Q: What does optB88-vdW//r²SCAN+rVV10 give for the reaction O-H* + SiMe2(nOct)(NMe2) → O-SiMe2(nOct)* + HNMe2 (SiMe2(nOct)(NMe2) = (dimethylamino)dimethyl(octyl)silane) on amorphous HfO2 with 6.7 OH/nm² (A = 2.39 nm² per cell) (remark: r2SCAN+rVV10 missed its lab check on barriers; a lower path may exist; one patch of a glass that a learned potential made)?
A: The transition-state energy (relative to the separated reactants) is -0.54 eV.

Task: estimate the ωB97M-V//r²SCAN+rVV10 result for the reaction Ru(C5H5)(CO)2* + H2 → RuH(CO)2* + CpH on amorphous WO3 with 4.1 OH per nm² (a model of tungsten's native oxide), carrying the product of O-H* + RuCpEt(CO)2 → O-Ru(C5H5)(CO)2* + C2H6 (A = 1.46 nm² per cell) (remark: not checked against measurements; one patch of a glass that a learned potential made; the precursor's own reaction is doubtful).
Answer: reaction energy (from the separated reactants to the separated products) 1.21 eV

Task: estimate the transition-state theory on r²SCAN+rVV10 result for the reaction Mo(NtBu)2(NMe2)2 → Mo(NtBu)2(NMe2)* + NMe2* (Mo(NtBu)2(NMe2)2 = bis(tert-butylimido)bis(dimethylamido)molybdenum) on wurtzite CoO(0001) with 5.7 bridging OH per nm² (a model of native cobalt oxide) (1.40 nm² surface unit cell, gas-phase pressure of 10 Pa) (remark: this method missed its lab check on sticking probabilities; a lower path may exist; with estimated vibrations).
Answer: log10 of the prefactor of the reaction from the adsorbed state in s⁻¹ (250 °C) 12.9 and log10 of the rate constant of the reaction from the adsorbed state in s⁻¹ (250 °C) 2.6

Q: What does optB88-vdW//r²SCAN+rVV10 give for the reaction [C2H3O2]* + RuCpEt(CO)2 → [C2H3O2]Ru(C5H5)Et(CO)* + CO (RuCpEt(CO)2 = dicarbonyl(cyclopentadienyl)(ethyl)ruthenium) at a full inhibitor layer of acetic acid (bound by AcOH → C2H3O2* + ½ H2; 5.6 per nm²) on pristine TiN(100) (A = 1.78 nm² per cell) (remark: not checked against measurements; from a constrained structure, not a true saddle)?
A: The transition-state energy (relative to the separated reactants) is 4.56 eV and the activation barrier (from the adsorbed state) is 5.15 eV.

Q: What does r²SCAN+rVV10 give for the reaction O-H* + Cu(dmap)2 → O-Cu(dmap)* + Hdmap (Cu(dmap)2 = bis(1-dimethylamino-2-propoxo)copper) at a full inhibitor layer of (dimethylamino)trimethylsilane (bound by SiMe3(NMe2) + H* → SiC3H9* + C2H7N; 0.7 per nm²) on methylated a-SiO2 representing SiOCH, with surface densities of 2.8 nm⁻² for Si-CH3 and 1.4 nm⁻² for OH (A = 1.45 nm² per cell) (remark: one patch of a glass that a learned potential made; the slab may have a lower form)?
A: The reacting H-O distance at the transition state (shorter of two) is 1.06 Å, the reacting H-O distance at the transition state (longer of two) is 1.42 Å, the reacting Cu-O distance at the transition state (shorter of two) is 2.13 Å, the reacting Cu-O distance at the transition state (longer of two) is 2.37 Å and the reacting Cu-N distance at the transition state is 2.05 Å.

Task: estimate the transition-state theory on r²SCAN+rVV10 result for the reaction C4H9S* → C4H9* + S* at a full inhibitor layer of butanethiol (bound by BuSH → C4H9S* + ½ H2; 6.1 per nm²) on W(110) (clean surface) (A = 1.48 nm² per cell) (remark: this method missed its lab check on layers' densities and losses; the loss may only thin the layer; the product can fall back, so it assumes a further step that takes 1 s; the products may lie far above their lowest places; with estimated vibrations).
Answer: log10 of the net rate per site in s⁻¹, ignoring competing reactions (150 °C) 5.0, log10 of the net rate per site in s⁻¹, ignoring competing reactions (250 °C) 4.0, log10 of the net rate per site in s⁻¹, ignoring competing reactions (350 °C) 3.3 and log10 of the net rate per site in s⁻¹, ignoring competing reactions (450 °C) 2.8

Q: What does optB88-vdW//r²SCAN+rVV10 give for the reaction Co(iPr-amd)2 → Co(iPr-amd)* + iPr-amd* (Co(iPr-amd)2 = bis(N,N'-diisopropylacetamidinato)cobalt) on bare Ru(0001) (1.57 nm² cell) (remark: r2SCAN+rVV10 missed its lab check on barriers; a higher saddle may lie on the way; crowded by its periodic images)?
A: The transition-state energy (relative to the separated reactants) is -3.61 eV.

Task: estimate the transition-state theory on r²SCAN+rVV10 result for tricarbonyl(trimethylenemethane)ruthenium adsorbed on Mo(110) with a (2×1) array of threefold-coordinated O adatoms at a coverage of 0.5 ML (A = 1.12 nm² per cell) (remark: not checked against measurements; a lower, reacted state exists).
Answer: Arrhenius activation energy of molecular desorption (250 °C) 0.97 eV, log10 of the prefactor of molecular desorption in s⁻¹ (250 °C) 19.0, log10 of the rate constant of molecular desorption in s⁻¹ (150 °C) 7.4, log10 of the rate constant of molecular desorption in s⁻¹ (250 °C) 9.7, log10 of the rate constant of molecular desorption in s⁻¹ (350 °C) 11.1 and log10 of the rate constant of molecular desorption in s⁻¹ (450 °C) 12.2

Task: estimate the transition-state theory on rev-vdW-DF2//r²SCAN+rVV10 result for the reaction O-H* + MoCl5 → O-MoCl4* + HCl at a full inhibitor layer of trimethoxy(phenyl)silane (bound by SiPh(OMe)3 + H* → SiC8H11O2* + CH4O; 1.8 per nm²) on amorphous Al2O3 with 7.2 OH/nm² (1.11 nm² surface unit cell, gas-phase pressure of 10 Pa) (remark: not checked against measurements; one patch of a glass that a learned potential made; the slab has a lower form; with estimated vibrations).
Answer: log10 of the net rate per site in s⁻¹, ignoring competing reactions (250 °C) -5.3, log10 of the net rate per site in s⁻¹, ignoring competing reactions (400 °C) -4.4 and log10 of the net rate per site in s⁻¹, ignoring competing reactions (550 °C) -3.8

Task: estimate the transition-state theory on rev-vdW-DF2//r²SCAN+rVV10 result for tricarbonyl(trimethylenemethane)ruthenium adsorbed on a full inhibitor layer of butanethiol (bound by BuSH + OH* → C4H9S* + H2O; 4.1 per nm²), less one molecule per cell, on a-MoO3 with 4.1 OH/nm² (Mo native oxide model) (1.46 nm² surface unit cell, gas-phase pressure of 10 Pa) (remark: not checked against measurements; one patch of a glass that a learned potential made; with estimated vibrations).
Answer: log10 of the equilibrium fractional coverage by the intact molecule, ignoring reactions (250 °C) -7.7

Task: estimate the RPBE//r²SCAN+rVV10 result for the reaction C4H3S* + H2 → thiophene + H* at a full inhibitor layer of thiophene (bound by thiophene → C4H3S* + ½ H2; 4.7 per nm²) on bare Cu(111) (1.48 nm² cell) (remark: r2SCAN+rVV10 missed its lab check on layers' densities and losses).
Answer: activation barrier (from the adsorbed state) 1.42 eV, transition-state energy (relative to the separated reactants) 1.43 eV, reaction energy (from the separated reactants to the adsorbed products) -1.14 eV, reaction energy (from the separated reactants to the separated products) -1.68 eV, reaction energy (from the separated reactants to the separated products, with the surface annealed) -1.86 eV and desorption energy of the gaseous product -0.54 eV

Q: What does optB88-vdW//r²SCAN+rVV10 give for the reaction [C4H9O3P]H* + HfCl4 → [C4H9O3P]HfCl3* + HCl at a full inhibitor layer of butylphosphonic acid (bound by BuPO3H2 → PC4H10O3* + ½ H2; 5.2 per nm²), less one molecule per cell, on clean c-TaN(100), distorted (A = 1.54 nm² per cell) (remark: not checked against measurements; from a constrained structure, not a true saddle; its electronic state is in doubt; the ideal slab's distortion is peculiar to this cell; the reference layer relaxed to a lower form)?
A: The transition-state energy (relative to the separated reactants) is 1.26 eV and the activation barrier (from the adsorbed state) is 2.01 eV.

Q: What does transition-state theory on r²SCAN+rVV10 give for the reaction Si-H* + SiH3Cl → Si-SiH3* + HCl on Si0.5Ge0.5(100)-(2×1):H (1 H per dimer atom) (1.22 nm² surface unit cell, gas-phase pressure of 10 Pa) (remark: this method missed its lab check on sticking probabilities; one random arrangement of the alloy; with estimated vibrations)?
A: The log10 of the net rate per site in s⁻¹, ignoring competing reactions (150 °C) is -17.1, the log10 of the net rate per site in s⁻¹, ignoring competing reactions (250 °C) is -13.5, the log10 of the net rate per site in s⁻¹, ignoring competing reactions (350 °C) is -11.0 and the log10 of the net rate per site in s⁻¹, ignoring competing reactions (450 °C) is -9.2.

Q: What does transition-state theory on r²SCAN+rVV10 give for tetrakis(ethylmethylamido)hafnium adsorbed on pristine NiAl(110) (A = 0.92 nm² per cell) (remark: not checked against measurements; crowded by its periodic images)?
A: The Arrhenius activation energy of molecular desorption (250 °C) is 2.08 eV, the log10 of the prefactor of molecular desorption in s⁻¹ (250 °C) is 23.3, the log10 of the rate constant of molecular desorption in s⁻¹ (150 °C) is -1.5, the log10 of the rate constant of molecular desorption in s⁻¹ (250 °C) is 3.3, the log10 of the rate constant of molecular desorption in s⁻¹ (350 °C) is 6.5 and the log10 of the rate constant of molecular desorption in s⁻¹ (450 °C) is 8.8.